First-principles data

| formula | symmetry | system | method | remark | result |
|---|---|---|---|---|---|
| hydroxylated wurtzite ZnO(0001) surface with a bridging OH density of 5.6 nm⁻² | - | reaction O-Sn(OMe)3* + H2O → O-Sn(OH)(OMe)2* + MeOH (co-reactant's ligand exchange; following O-H* + Sn(OMe)4 → O-Sn(OMe)3* + MeOH; the grafted Sn is bonded to one O and one OH of the surface), periodic surface cell, 1.08 nm² | r2SCAN+rVV10 | not checked against measurements; the polar slab has an unscreened field | reactant adsorption energy (negative if bound) -1.31 eV; energy of reaction between isolated reactants and isolated products -0.02 eV; energy change from separated reactants to products still adsorbed on the surface -0.70 eV; E_des (product) 0.67 eV |
| α-cristobalite SiO2(101) with 4.9 single silanols per nm² | - | band of the scissor of CH2 bonded to C and O (one mode per cell) at the reacting site after the step O-H* + SiMe3(OEt) → O-SiMe2(OEt)* + CH4, 1.6 nm² cell | rev-vdW-DF2 | such values missed their lab check in r2SCAN+rVV10; the product may have lower forms | harmonic normal-mode frequency 1459 cm-1 |
| gaseous ZrH | - | name: zirconium monohydride | G0W0@ωB97X-D3(BJ)//ωB97X-D3(BJ) | not checked against measurements; a ground state's spin is unsure | IE of occupied level 1, numbered from the top with degenerate levels merged 6.6 eV; IE of occupied level 2, numbered from the top with degenerate levels merged 6.7 eV; IE of occupied level 3, numbered from the top with degenerate levels merged 9.4 eV; IE of occupied level 4, numbered from the top with degenerate levels merged 9.7 eV; IE of occupied level 5, numbered from the top with degenerate levels merged 35.1 eV; IE of occupied level 6, numbered from the top with degenerate levels merged 36.6 eV |
| amorphous In-Ga-Zn oxide (In:Ga:Zn = 5:1:6) | - | Zn atom (bonded to 4 O; to 3 O without the defect; 2.46 Å from the defect) at interstitial H (charge -1; as a hydroxyl; nearest metals Zn at 2.3 Å, Zn at 2.4 Å, Zn at 2.5 Å, In at 2.9 Å and Zn at 2.9 Å) | DFT (r2SCAN) | such values missed their lab check; a learned potential made the glass; it may ionize in a larger cell; metals trap two of the electrons, and in HSE06 such forms are almost never as stable as charge +1; includes a lasting rearrangement of the glass | ⁶⁷Zn NQCC (C_Q) 32.3 MHz; EFG asymmetry parameter η 0.47 |
| a-In-Ga-O (cation ratio In:Ga = 2:1) | - | O atom (bonded to 2 In and 1 Ga; 3.08 Å from the defect) at an O vacancy (charge 0; the missing O was bonded to 2 In and 1 Ga; nearest metals Ga at 1.5 Å, In at 1.9 Å, In at 2.4 Å, In at 3.2 Å and Ga at 3.3 Å) | LAK on r2SCAN geometries | such values missed their lab check; a learned potential made the glass | ¹⁷O quadrupolar coupling constant C_Q 3.48 MHz |
| MgZn3Se4 | P-43m | Pt on Mg's site, an ordered alloy | DD-RSH-CAM | spin-orbit coupling matters here, and is left out; less sure for a partly filled d or f shell | (1+/0) thermodynamic transition level above the valence band edge 1.05 eV; (1+/0) thermodynamic transition level below the conduction band edge 2.32 eV; (0/1−) thermodynamic transition level above the valence band edge 2.15 eV; (0/1−) thermodynamic transition level below the conduction band edge 1.22 eV |
| tetragonal P4mm PbZr₀.₅Ti₀.₅O₃(001) slab between two Co-terminated CoAl(001) contacts held at the same potential | - | 17 cation planes thick, ending in PbO, ordered alloy, CsCl-type CoAl strained to fit the film, abrupt single-domain model, planes counted from the interface that the polarization points away from | r2SCAN+rVV10 | not checked against measurements | out-of-plane polar off-centering of cations relative to anions in cation plane 7 0.45 Å; out-of-plane polar off-centering of cations relative to anions in cation plane 8 0.34 Å; out-of-plane polar off-centering of cations relative to anions in cation plane 9 0.45 Å; out-of-plane polar off-centering of cations relative to anions in cation plane 10 0.34 Å; out-of-plane polar off-centering of cations relative to anions in cation plane 11 0.45 Å; out-of-plane polar off-centering of cations relative to anions in cation plane 12 0.34 Å |
| gaseous CuCl(PMe3) | - | name: chloro(trimethylphosphine)copper | binary-encounter-Bethe (BEB) theory on G0W0 levels//ωB97X-D3(BJ) | not checked against measurements | total EI cross section (70 eV) 19.5 Å²; total EI cross section (100 eV) 19.3 Å²; total EI cross section (200 eV) 16.1 Å²; total EI cross section (500 eV) 10.1 Å²; total EI cross section (1000 eV) 6.29 Å² |
| gas-phase silylation reaction MoBr₄ + SiH₂Cl₂ → Mo(SiHCl₂)Br₃ + HBr | - | - | transition-state theory with Eckart tunneling on ωB97M-V//ωB97X-D3(BJ) (ωB97X-V for some structures) | not checked against measurements | decadic logarithm of the reaction rate constant in cm³ per molecule per second at 100 °C in the high-pressure limit -33.5; decadic logarithm of the reaction rate constant in cm³ per molecule per second at 200 °C in the high-pressure limit -29.4; decadic logarithm of the reaction rate constant in cm³ per molecule per second at 300 °C in the high-pressure limit -26.6; decadic logarithm of the reaction rate constant in cm³ per molecule per second at 400 °C in the high-pressure limit -24.7 |
| [Mn(SO₄)(OH)(H₂O)₄]- (solvent: water) | - | octahedral, sextet, ligand bound by 1 sulfuryl O; ligand, in any protonation state: sulfate | ωB97M-V/SMD//B3LYP-D4 with 12 explicit outer waters | - | Σq_IAO(outer H2O) -0.26 e |
| dissociation step Co(CH₂CHCH₂)(CO)₃(ad) → Co(CO)₃(ad) + CH₂CHCH₂(ad) on Co/Si-terminated CoSi(100) precovered with 14.1 × 10¹⁴ Si atoms/cm² | - | cell cross-section 1.56 nm^2 | rev-vdW-DF2 | this method missed its lab check on clean surfaces' barriers; the barrier may be far too high, as the path may not begin at the reactant's lowest pose; the surface itself rearranges; DFT didn't follow the whole path | energy of the activated complex relative to the reactant in the gas phase 0.26 eV |
| P-4m2 GaAlAs₂ with 3.4×10²⁰ C atoms/cm³ occupying 3.12% of the Ga positions | - | periodically doped ordered alloy, neutral impurities, r2SCAN cell parameters from before doping, excluding SOC | LAK on r2SCAN geometries | not checked against measurements | theoretical mean energy of the minority-spin in-gap impurity band above the valence band maximum 1.40 eV; theoretical bottom of the dopant-induced minority-spin band in the bandgap, referenced to the top of the valence band 1.00 eV; theoretical E_top − E_VBM of the minority-spin in-gap impurity band 1.51 eV; occupation of the minority-spin impurity band in the band gap 22 %; proportion of the impurity-induced minority-spin gap states residing on carbon 20 %; percentage of the dopant-induced minority-spin band in the gap residing on the atoms next to carbon 34 % |